First-principles data

crystal	space group	theory	result
DyRuB2	Pnma	r2SCAN meta-GGA	dysprosium 5d occupation number per atom 2.1; barycentre of the filled part of the Dy 5d band referenced to the Fermi energy -2.86 eV; ruthenium 4d occupation number per atom 7.1; barycentre of the filled part of the Ru 4d band referenced to the Fermi energy -2.79 eV; boron 2p occupation number per atom 2.4; barycentre of the filled part of the B 2p band referenced to the Fermi energy -3.92 eV
intermetallic Mg4AgGa5	#123	r2SCAN meta-GGA	worst-axis resistivity scaling figure of merit ρ0 × λ 13.9 ×10⁻¹⁶ Ω m²
potassium thallium aluminum fluoride (K2TlAl3F12)	#166	r2SCAN meta-GGA	aluminum 3p occupation number per atom 0.5; occupied Al 3p band center relative to the valence band maximum -5.40 eV; fluorine 2p occupation number per atom 5.7; occupied F 2p band center relative to the valence band maximum -3.76 eV
ScPS4	#2	r2SCAN+rVV10	stiffness coefficient c44 6.9 GPa; stiffness coefficient c55 10.3 GPa; stiffness coefficient c66 20.4 GPa; stiffness coefficient c14 1.6 GPa; stiffness coefficient c15 -4.8 GPa; stiffness coefficient c16 -19.7 GPa
V2Ni5Pt5	C2/m	r2SCAN meta-GGA	spontaneous magnetization 0.080 T; spin polarization P at the Fermi energy -48 %
manganese chromium oxide (MnCr2O4)	#227	r2SCAN+U	effective density of states in the valence band at 300 K 1.2e+20 cm⁻³; energy separation to the next valence band of the same spin 0.00 eV; absolute VBM↑–VBM↓ separation 0.09 eV
FeBrF3	#4	r2SCAN+U+rVV10	average volume per atom 17 Å³ per atom
PrYCu2O2S2	#99	r2SCAN meta-GGA	CBM effective mass 0.41 m_0
K2GaB5O10·4H2O	#20	r2SCAN meta-GGA	effective mass of holes in the c direction 3.6 m_0; m*h,b 21 m_0; effective hole mass parallel to a 31 m_0
intermetallic Mg9In2Ga	#123	r2SCAN meta-GGA	L* (CIELAB colour) 92; colour parameter a* 2; CIE b* 0.00; colour coordinate C* (CIELAB) 2
FeCu5Ga2	P4/mmm	r2SCAN meta-GGA	gallium 4p occupation number per atom 2.9; barycentre of the filled part of the Ga 4p band referenced to the Fermi energy -3.94 eV
ruthenium molybdenum telluride (RuMo2Te4)	#1	r2SCAN+rVV10	stiffness coefficient c11 118 GPa; stiffness coefficient c12 11.6 GPa; stiffness coefficient c13 9.7 GPa; stiffness coefficient c22 116 GPa; stiffness coefficient c23 9.6 GPa; stiffness coefficient c33 117 GPa
holmium chromium oxide (HoCrO4)	#98	r2SCAN+U	effective density of states in the valence band at 300 K 5.5e+20 cm⁻³; energy separation to the next valence band of the same spin 0.00 eV; absolute VBM↑–VBM↓ separation 2.09 eV
MgCdPu2O8	Cmmm	HSE06 hybrid DFT	calculated direct gap Eg^dir 2.44 eV
sodium titanium chloride (Na2TiCl4)	#55	r2SCAN+U	EFG tensor eigenvalue Vzz for Na 0.45 ×10²¹ V/m²; EFG asymmetry parameter η at the Na site 0.96; magnitude of the Na quadrupole coupling constant 1.13 MHz; highest zero-field quadrupole resonance frequency of the Na nuclei 0.646 MHz; EFG tensor eigenvalue Vzz for Ti 4.32 ×10²¹ V/m²; EFG asymmetry parameter η at the Ti site 0.80
intermetallic PrRuSn	#62	r2SCAN meta-GGA	average volume per atom 23 Å³ per atom
calcium gallium bromide (CaGa2Br6)	#146	r2SCAN+rVV10	average volume per atom 32 Å³ per atom
La2HfN2S2	#139	r2SCAN meta-GGA	dE_g/dP -23.0 meV/GPa; calculated derivative of the band gap with respect to ln V 2.64 eV; calculated volume deformation potential of the minimum direct band gap 1.77 eV; bulk modulus 115 GPa
Ba2Zn4Ge3Bi	#115	r2SCAN meta-GGA	mean atoms-in-molecules (AIM) charge on Ba 1.26 e; mean atoms-in-molecules (AIM) charge on Zn 0.09 e; mean atoms-in-molecules (AIM) charge on Ge -0.81 e; mean atoms-in-molecules (AIM) charge on Bi -0.42 e
C15H5NO9Ru3S	#2	r2SCAN+rVV10	EFG tensor eigenvalue Vzz for N 2.47 ×10²¹ V/m²; EFG asymmetry parameter η at the N site 0.83; magnitude of the N quadrupole coupling constant 1.22 MHz; highest zero-field quadrupole resonance frequency of the N nuclei 1.17 MHz; EFG tensor eigenvalue Vzz for S -8.14 ×10²¹ V/m²; EFG asymmetry parameter η at the S site 0.54
thallium cadmium manganese fluoride (Tl2CdMnF6)	#225	r2SCAN+U shifted to the HSE06 gap	direct absorption edge (α = 10 μm⁻¹) 4.77 eV; α_dir(589 nm) 0.00 per μm; ideal solar conversion efficiency of a 0.5 micron thick PV cell without phonon-assisted absorption 0.1 %
Tb2O2Se	#164	r2SCAN meta-GGA	mean atoms-in-molecules (AIM) charge on Tb 2.08 e; mean atoms-in-molecules (AIM) charge on O -1.41 e; mean atoms-in-molecules (AIM) charge on Se -1.34 e
Sc2Mg	Cmcm	r2SCAN meta-GGA	Re εr at 633 nm wavelength -6.2; imaginary part of the dielectric function at 633 nm 20
strontium iridium silicide (SrIr4Si3)	#123	r2SCAN meta-GGA	Re εr at 633 nm wavelength 4.5; imaginary part of the dielectric function at 633 nm 12